DFT results

Zr-doped o-HfO2 (Pca2₁) at 50% of the cation sites, with the dopants layered in successive adjacent cation planes perpendicular to b, 0 GPa, relaxed Hf16Zr16O64 supercell, single domain, 1-axis on the long axis, 3-axis on the polarization vector as defined from cubic fluorite by HSE06 (remark: not checked against measurements) → piezoelectric modulus e33 -1.35 C m⁻², piezoelectric modulus e31 -1.92 C m⁻², piezoelectric modulus e32 -1.59 C m⁻², piezoelectric modulus e15 -0.31 C m⁻², piezoelectric modulus e24 0.58 C m⁻²
bare Rh(111) surface, C atom (bonded to 3 H and C; one of 2 alike) of intact adsorbed Ru(EtCp)2, 1.01 nm⁻² coverage by PBEsol ΔSCF on r2SCAN+rVV10 geometries (remark: not checked against measurements; partly dissociated, with a bond stretched by over 18%) → core-level C 1s binding-energy shift (relative to C bonded to 3 H and C in gaseous Ru(EtCp)2, after adding the adsorbate-free surface's work function) -0.76 eV
vacuum-separated HfO2 (011) slab containing 12 cation layers and constructed from the monoclinic structure (space group P21/c), adsorbate-free by r2SCAN+rVV10 (remark: not checked against measurements; the k-mesh can miss a band edge) → χ (bulk CBM, two-surface average) 1.80 eV
AlN:Ca,Si (8.33 and 8.33 cat%, respectively), layered hexagonal structure with the layers fixed flat, in-plane lattice fixed to that of wurtzite (0001) at -3% biaxial strain, one Al40Ca4Si4N48 special quasirandom structure by HSE06 on r2SCAN+rVV10 geometries (remark: not checked against measurements) → total energy relative to the wurtzite-structure film 633.6 meV per formula unit
the gas-phase ion-pair formation e⁻ + GeEtCl → GeCl⁻ + C2H5⁺ + e⁻ by ωB97M-V//ωB97X-D3(BJ) (remark: not checked against measurements) → 0 K thermochemical limit for the reaction 9.30 eV
ferroelectric LiTaO3 (R3c), Hf on Ta's site by r2SCAN with HSE06 band edges + a polaron self-interaction correction (remark: spin-orbit coupling matters here, and is left out; less sure for a partly filled d or f shell; the carriers may be the host's own; a charge may not be stable; the host's gap is unsure; this method missed its lab check) → (0/3+) level relative to the valence band maximum 0.89 eV, (0/3+) level's depth below the conduction band minimum 4.55 eV
gas-phase dissociative ionization e⁻ + Ga(NMe2)2 → Ga(NMe2) + NMe2⁺ + 2 e⁻ by B2GP-PLYP-D3(BJ)//ωB97X-D3(BJ) (remark: not checked against measurements; a ground state's spin is unsure; the ion is taken intact, though it has a lower isomer) → 0 K thermochemical limit for the reaction 9.88 eV
a 6-atom Al cluster on hydroxylated α-Al2O3(0001), with 15.3 bridging OH per nm², lowest form found, unreacted with the surface by rev-vdW-DF2 (remark: the same calculation in r2SCAN+rVV10 missed its lab check; may include a change of the surface itself; rests on an intact structure that is metastable against reacting with the surface) → dissociation energy for loss of one atom as an isolated adatom 1.62 eV